Simulation summary

Within r²SCAN, Ba2GeS4 in Ama2 (on the lattice of Ba2SiS4) is found to have a mean distance to the nearest neighbour of 2.443 Å and a mean distance from the Ge site to its 4 nearest neighbours of 2.226 Å. Within r²SCAN, YTiO in P4/nmm (on the lattice of ScTiO) is found to have a mean distance to the nearest neighbour of 2.240 Å and a mean distance from the Y site to its 5 nearest neighbours of 2.268 Å. Within r²SCAN, tetragonal K2WOCl5 in I4mm, tetragonal (same cell size and shape as Rb2WOCl5) is found to have a mean distance to the nearest neighbour of 2.501 Å and a mean distance from the K site to its 12 nearest neighbours of 3.515 Å. Within r²SCAN, orthorhombic Zr5Si in Cmmm, orthorhombic (same cell size and shape as Ta5Si) is found to have a mean distance to the nearest neighbour of 2.759 Å and a mean distance from the Zr site to its 14 nearest neighbours of 3.018 Å. Within r²SCAN, trigonal Co2Si2Ge in P-3m1, trigonal (same cell size and shape as Co2Ga2Ge) is found to have a mean distance to the nearest neighbour of 2.333 Å and a mean distance from the Si site to its 11 nearest neighbours of 2.632 Å. Within r²SCAN, tetragonal SrRuP in P4/nmm, tetragonal (-2.4% (001) biaxial strain, out-of-plane dimension fixed) is found to have a mean distance to the nearest neighbour of 2.595 Å, a shortest distance from P to its first shell of neighbours of 2.309 Å and a longest distance from P to its first shell of neighbours of 2.309 Å. Within r²SCAN, orthorhombic SnGe5 in Imm2, orthorhombic (+4.5% (010) biaxial strain, out-of-plane dimension fixed) is found to have a mean distance to the nearest neighbour of 2.545 Å, a shortest distance from Ge to its first shell of neighbours of 2.512 Å and a longest distance from Ge to its first shell of neighbours of 2.705 Å. Within r²SCAN, tetragonal HfFeGa5 in P4/mmm, tetragonal (-3.6% uniaxial deformation along [100], cell otherwise fixed) is found to have a mean distance to the nearest neighbour of 2.501 Å, a shortest distance from Ga to its first shell of neighbours of 2.351 Å and a longest distance from Ga to its first shell of neighbours of 2.881 Å. Within r²SCAN, orthorhombic Sr2CuO3 in Immm, orthorhombic (+2% (010) biaxial strain, out-of-plane dimension fixed) is found to have a mean distance to the nearest neighbour of 2.169 Å, a shortest distance from Cu to its first shell of neighbours of 1.965 Å and a longest distance from Cu to its first shell of neighbours of 1.967 Å. Within HSE, LuAuOS in Cmme (on the lattice of LaAuOS) is found to have a mean distance to the nearest neighbour of 2.344 Å and a mean distance from the Lu site to its 4 nearest neighbours of 2.285 Å. Within r²SCAN, tetragonal TaZnAl2 in I-4m2, tetragonal (same cell size and shape as WZnAl2) is found to have a mean distance to the nearest neighbour of 2.618 Å and a mean distance from the Ta site to its 12 nearest neighbours of 2.746 Å. rhombohedral Zn2STe in R3m, rhombohedral (+5.4% [0001]/[1-100] shear strain) was studied in HSE, where its mean distance to the nearest neighbour equals 2.443 Å, its shortest distance from S to its first shell of neighbours equals 2.339 Å and its longest distance from S to its first shell of neighbours equals 2.466 Å. Within HSE, monoclinic MgAg2GeSSe3 in Cm, monoclinic (same cell size and shape as MgAg2SiSSe3) is found to have a mean distance to the nearest neighbour of 2.378 Å and a mean distance from the Ge site to its 4 nearest neighbours of 2.328 Å. Within r²SCAN, TaRuP in F-43m (on the lattice of TaRuAs) is found to have a mean distance to the nearest neighbour of 2.570 Å and a mean distance from the P site to its 4 nearest neighbours of 2.570 Å. Within HSE, monoclinic LaAlSeS in Pm, monoclinic (+1.6% (001) biaxial strain, out-of-plane dimension fixed) is found to have a mean distance to the nearest neighbour of 2.605 Å, a shortest distance from La to its first shell of neighbours of 3.081 Å and a longest distance from La to its first shell of neighbours of 3.208 Å. orthorhombic Cr2Mn in Cmcm, orthorhombic (+1.6% (010) biaxial strain, out-of-plane dimension fixed) was studied in r²SCAN, where its mean distance to the nearest neighbour equals 2.410 Å, its shortest distance from Mn to its first shell of neighbours equals 2.434 Å and its longest distance from Mn to its first shell of neighbours equals 2.853 Å. InGa2AlP4 in C2/m (on the lattice of InGa2AlAs4) was studied in r²SCAN, where its mean distance to the nearest neighbour equals 2.525 Å and its mean distance from the P site to its 6 nearest neighbours equals 2.721 Å. trigonal HfZrS4 in P-3m1, trigonal (+2.25% (0001) biaxial strain, out-of-plane dimension fixed) was studied in r2SCAN+D3(BJ), where its mean distance to the nearest neighbour equals 2.568 Å, its shortest distance from S to its first shell of neighbours equals 2.559 Å and its longest distance from S to its first shell of neighbours equals 2.576 Å. hexagonal YGe2 in P6/mmm, hexagonal (same cell size and shape as YSi2) was studied in r²SCAN, where its mean distance to the nearest neighbour equals 2.596 Å and its mean distance from the Ge site to its 3 nearest neighbours equals 2.351 Å. tetragonal ZnAl2SnN4 in I-4, tetragonal (same cell size and shape as ZnGa2SnN4) was studied in r²SCAN, where its mean distance to the nearest neighbour equals 1.963 Å and its mean distance from the Al site to its 4 nearest neighbours equals 1.921 Å. Within r²SCAN, CaFe2Si2 in I4/mmm (+2% uniaxial strain along [100], other dimensions held) is found to have a mean distance to the nearest neighbour of 2.503 Å, a shortest distance from Fe to its first shell of neighbours of 2.373 Å and a longest distance from Fe to its first shell of neighbours of 2.394 Å. Al6Si5 in R-3c (on the lattice of Al6Ge5) was studied in r²SCAN, where its mean distance to the nearest neighbour equals 2.500 Å and its mean distance from the Si site to its first shell of neighbours equals 2.564 Å. A-type Y2O3 in P-3m1, trigonal (+3.6% [0001]/[11-20] shear strain) was studied in r²SCAN, where its mean distance to the nearest neighbour equals 2.259 Å, its shortest distance from Y to its first shell of neighbours equals 2.196 Å and its longest distance from Y to its first shell of neighbours equals 2.621 Å. tetragonal Os6AlSi in P4/mmm, tetragonal (same cell size and shape as Ni6AlSi) was studied in r²SCAN, where its mean distance to the nearest neighbour equals 2.464 Å and its mean distance from the Os site to its 12 nearest neighbours equals 2.472 Å. rhombohedral InSbTe3 in R3m, rhombohedral (+4.5% [1-100]/[0001] shear strain) was studied in r2SCAN+D3(BJ), where its mean distance to the nearest neighbour equals 2.947 Å, its shortest distance from In to its first shell of neighbours equals 2.880 Å and its longest distance from In to its first shell of neighbours equals 3.268 Å. hexagonal SrCo3Ga2 in P6/mmm, hexagonal (same cell size and shape as SrIr3Ga2) was studied in GGA-PBEsol, where its mean distance to the nearest neighbour equals 2.643 Å and its mean distance from the Co site to its 8 nearest neighbours equals 2.654 Å. Within r²SCAN, Ba2SrTl2AsP3 in Cm (on the lattice of Ba2SrIn2AsP3) is found to have a mean distance to the nearest neighbour of 2.832 Å and a mean distance from the Tl site to its 4 nearest neighbours of 2.722 Å. Within HSE, monoclinic InGa3P3Sb in Pm, monoclinic (+6.75% [010]/[100] shear strain) is found to have a mean distance to the nearest neighbour of 2.422 Å, a shortest distance from Ga to its first shell of neighbours of 2.355 Å and a longest distance from Ga to its first shell of neighbours of 2.590 Å. tetragonal MnN (+3% uniaxial deformation along [110], cell otherwise fixed) was studied in r²SCAN, where its mean distance to the nearest neighbour equals 2.073 Å, its shortest distance from N to its first shell of neighbours equals 2.073 Å and its longest distance from N to its first shell of neighbours equals 2.168 Å. Within HSE, scheelite CaWO4 (+3% uniaxial deformation along [001], cell otherwise fixed) is found to have a mean distance to the nearest neighbour of 1.900 Å, a shortest distance from O to its first shell of neighbours of 1.781 Å and a longest distance from O to its first shell of neighbours of 1.781 Å. trigonal TaHfS3Se in P3m1, trigonal (same cell size and shape as VHfS3Se) was studied in r2SCAN+rVV10, where its mean distance to the nearest neighbour equals 2.518 Å and its mean distance from the Ta site to its 6 nearest neighbours equals 2.542 Å. rhombohedral Nb2Cr3Mo in R-3m, rhombohedral (+1% (0001) biaxial strain, out-of-plane dimension fixed) was studied in r²SCAN, where its mean distance to the nearest neighbour equals 2.648 Å, its shortest distance from Nb to its first shell of neighbours equals 2.930 Å and its longest distance from Nb to its first shell of neighbours equals 3.088 Å.